Relaxed structures from a DFT study of randomly placed interstitial N atoms in IrAl (Pm-3m); 11.8 per 100 lattice sites, begun on the site that a DFT search chose

They can include metastable forms, forms that only their symmetry keeps from distorting, and reference structures, such as a clean host or a free molecule. Many lattices were held, and may come from another functional. Learned potentials proposed many of the starting structures, and made any amorphous part.

A periodic cell (106 Al, 106 Ir and 25 N atoms), relaxed in PBEsol with the lattice free:
237
Lattice="-0.041 -12.201 6.1224 3.1251 -6.2021 -12.4705 15.2739 3.0886 3.036" pbc="T T T"
Al 4.553 -7.669 -10.862
N 6.098 -5.536 -10.731
Ir 12.452 -6.303 -9.584
Ir 2.953 -9.243 -9.375
Ir 5.909 -9.337 -9.326
Ir 9.073 -6.342 -9.337
Ir 3.081 -6.18 -9.317
Ir 6.094 -6.599 -9.051
Al 10.82 -7.89 -8.268
N 6.223 -4.735 -8.285
Al 14.034 -7.821 -8.082
Al 7.502 -10.853 -7.96
Al 13.748 -4.673 -8.006
Al 4.424 -10.877 -7.873
Al 16.846 -4.594 -7.915
Al 4.443 -7.817 -7.762
Al 4.441 -4.567 -7.798
Al 4.545 -13.843 -7.657
Al 10.789 -4.811 -7.736
Al 7.975 -4.594 -7.673
Al 7.651 -7.879 -7.626
Ir 12.431 -9.483 -6.798
Ir 9.652 -9.379 -6.734
Ir 12.29 -6.664 -6.731
Ir 9.245 -12.289 -6.581
Ir 5.776 -9.503 -6.464
Ir 15.399 -9.414 -6.524
Ir 15.275 -6.175 -6.543
Ir 15.216 -3.132 -6.503
Ir 2.928 -9.282 -6.352
Ir 9.315 -6.344 -6.38
Ir 6.155 -5.833 -6.397
Ir 3.079 -18.346 -6.284
Ir 6.119 -12.348 -6.297
Ir 3.089 -6.144 -6.318
Ir 12.183 -2.846 -6.254
Ir 3.083 -15.36 -6.225
Ir 6.098 -15.279 -6.221
Ir 2.964 -12.411 -6.187
Ir 3.154 -3.12 -6.232
Ir 9.245 -3.009 -6.125
Ir 6.158 -2.911 -6.132
Ir 18.228 -9.369 -5.957
N 7.733 -9.007 -6.039
N 12.099 -4.842 -5.867
Al 13.897 -7.974 -5.171
Al 10.835 -13.675 -5.117
Al 7.854 -10.702 -5.095
Al 13.675 -13.68 -5.049
Al 13.682 -10.85 -4.904
Al 10.845 -10.718 -4.949
Al 16.735 -7.693 -4.876
Al 13.736 -4.732 -4.92
Al 16.77 -4.633 -4.925
Al 16.853 -1.579 -4.859
Al 7.666 -13.783 -4.791
N 12.253 -12.205 -4.81
Al 16.726 -10.903 -4.767
Al 4.377 -10.825 -4.816
Al 10.508 -7.887 -4.788
Al 4.446 -7.753 -4.775
Al 13.733 -1.532 -4.822
Al 4.492 -16.789 -4.737
Al 7.636 -16.757 -4.662
Al 4.621 -13.783 -4.711
N 6.112 -6.959 -4.747
Al 10.67 -4.774 -4.657
Al 1.77 -4.571 -4.668
Al 4.643 -4.583 -4.679
Al 7.696 -4.594 -4.676
Al 7.783 -7.721 -4.609
N 12.264 -7.345 -4.577
Al 10.739 -1.411 -4.604
N 6.155 -10.241 -4.467
N 9.234 -10.608 -3.89
N 15.165 -7.775 -3.838
Ir 15.269 -3.13 -3.656
N 13.59 -14.443 -3.351
Ir 3.008 -9.266 -3.381
Ir 11.921 -15.683 -3.312
Ir 15.469 -15.303 -3.348
Ir 15.392 -12.42 -3.262
Ir 6.15 -12.18 -3.319
Ir 15.264 -5.886 -3.285
Ir 9.127 -15.434 -3.187
Ir 3.067 -15.307 -3.207
N 10.919 -13.829 -3.226
Ir 9.153 -12.527 -3.237
Ir 3.049 -12.31 -3.24
Ir 15.194 -9.659 -3.234
Ir 3.09 -6.099 -3.238
Ir 12.379 -3.395 -3.171
Ir 6.13 -15.044 -3.104
Ir 12.204 -9.18 -3.123
Ir 9.165 -6.06 -3.093
Ir 9.465 -3.155 -3.111
Ir 3 -3.031 -3.149
N 11.872 -1.454 -3.061
Ir 15.332 -0.361 -3.149
Ir 5.821 -3.057 -3.039
N 7.676 -2.216 -2.989
Ir 12.295 -6.209 -2.915
Ir 6.123 -6.071 -2.894
Ir 11.942 -11.954 -2.781
Ir 6.23 -9.118 -2.808
Ir 9.199 -8.868 -2.845
Al 1.415 -7.706 -2.005
N 15.252 -2.075 -1.984
Al 16.764 -7.76 -1.861
Al 16.839 -4.521 -1.87
Al 1.547 -10.822 -1.786
Al 4.546 -10.712 -1.777
Al 13.841 -7.803 -1.771
Al 16.813 -13.835 -1.706
Al 4.579 -13.708 -1.665
Al 16.778 -10.843 -1.707
Al 4.561 -7.707 -1.722
Al 13.487 -1.462 -1.686
Al 7.696 -13.752 -1.611
Al 13.616 -13.673 -1.642
Al 13.749 -10.791 -1.619
Al 7.794 -10.689 -1.643
Al 4.462 -4.607 -1.582
Al 10.808 -4.646 -1.564
Al 13.855 -4.616 -1.649
Al 7.642 -4.506 -1.554
Al 4.396 -1.487 -1.564
Al 10.729 -1.488 -1.577
Al 1.469 -1.39 -1.631
Al 10.78 -7.607 -1.461
Al 1.585 -4.433 -1.479
Al 10.629 -13.608 -1.367
Al 10.646 -10.465 -1.399
Al 7.639 -7.493 -1.407
Al 7.593 -1.448 -1.27
Ir 2.94 -9.231 -0.589
N 15.439 -4.449 -0.597
Ir 6.111 -12.132 -0.458
Ir 2.906 -6.51 -0.391
Ir 15.335 -6.473 -0.309
Ir 15.301 -12.3 -0.186
Ir 15.339 -9.286 -0.241
Ir 2.896 0.116 -0.214
Ir 3.149 -12.175 -0.148
Ir 9.279 -6.098 -0.054
Ir 12.386 -6.124 -0.054
Ir 9.356 -3.068 -0.131
Ir 5.83 -3.024 -0.054
Ir 12.372 -3.022 -0.104
Ir 2.871 -2.708 -0.077
Ir 9.577 0.083 -0.115
Ir 12.394 0.18 -0.107
Ir 9.152 -12.101 0.029
Ir 6.091 -9.125 -0.027
Ir 12.371 -9.128 0.001
Ir 5.881 -6.094 -0.019
Ir 15.311 -2.521 0.022
Ir 15.337 0.243 -0.049
Ir 12.237 -12.058 0.067
Ir 9.133 -9.086 0.125
Ir 5.65 0.025 0.092
N 7.647 -0.27 0.315
N 2.715 -4.671 0.385
Al 7.574 -4.502 1.207
Al 16.932 -10.702 1.307
Al 13.841 -4.603 1.306
Al 1.578 -13.664 1.413
Al 7.622 -13.679 1.411
Al 4.537 -10.647 1.414
N 3.186 -9.266 1.421
Al 4.37 -7.738 1.401
Al 13.953 -7.571 1.39
Al 10.896 -4.629 1.371
Al 10.926 -1.437 1.368
Al 4.615 -13.625 1.452
N 6.306 -12.29 1.537
Al 7.463 -10.694 1.507
Al 14.062 -10.598 1.461
Al 1.652 -10.491 1.533
Al 10.898 -7.713 1.462
Al 1.426 -7.527 1.499
Al 7.463 -7.501 1.514
Al 4.261 -4.647 1.485
Al 7.519 -1.676 1.519
Al 13.796 -1.303 1.472
Al 7.502 1.29 1.514
Al 10.742 1.658 1.506
Al 13.817 1.663 1.472
Al 10.663 -10.625 1.57
Al 4.317 -1.474 1.576
Al 1.367 -4.53 1.657
N 7.571 -5.799 2.581
Ir 15.302 -3.14 2.571
N 15.755 -10.685 2.742
N 7.602 -3.225 2.657
Ir 9.549 -6.234 2.811
Ir 9.642 -3.007 2.773
Ir 5.591 -6.213 2.947
Ir 12.431 -6.082 2.94
Ir 15.384 -5.955 2.909
Ir 12.442 -3.018 2.853
Ir 2.991 -12.142 2.976
Ir 12.536 -11.768 2.969
Ir 8.732 -9.089 2.978
Ir 12.726 -8.96 2.978
Ir 5.568 -3.074 2.987
Ir 12.303 0.067 2.964
Ir 15.257 0.167 3.022
Ir 9.073 -12.086 3.098
N 10.724 -9.366 3.057
Ir 5.878 -9.163 3.112
Ir 15.466 -8.72 3.104
Ir 2.798 -6.244 3.218
Ir 2.894 -9.096 3.421
Ir 5.857 -12.089 3.459
Al 7.681 -4.636 4.102
Al 10.877 -4.629 4.308
Al 10.782 -7.752 4.39
Al 13.876 -4.517 4.436
Al 10.771 -10.619 4.495
Al 7.466 -7.669 4.491
Al 13.834 -1.554 4.486
Al 1.386 -10.619 4.645
Al 7.527 -10.646 4.646
Al 13.891 -10.493 4.603
Al 13.878 -7.415 4.573
N 15.397 -2.846 4.553
Al 4.419 -10.559 4.708
Al 4.472 -7.636 4.704
Ir 9.169 -6.141 5.547
Ir 9.105 -9.167 6.041
Ir 12.183 -6.106 6.012
Ir 12.248 -9.042 6.066
Ir 15.287 -8.972 6.067
Ir 6.046 -9.153 6.21
Ir 15.254 -5.998 6.176
Al 13.728 -7.572 7.614
